At the r2SCAN+rVV10 level, a K2MgH4(001) (I4/mmm)/ScNiSb(100) (F-43m) junction shows a work of separation per unit area of 0.84 J/m2, a d_min (film–substrate) of 1.60 Å and an interfacial dipole energy of -2.98 eV.
According to r2SCAN+rVV10, Ba(110) on B-ended ScB2(0001) (aluminium diboride structure) has an interface separation energy of 2.99 J/m2, a work of adhesion (limited to the metal's work of cohesion) of 0.80 J/m2, a Young contact angle θY of 0 degrees and an interfacial distance of 2.29 Å.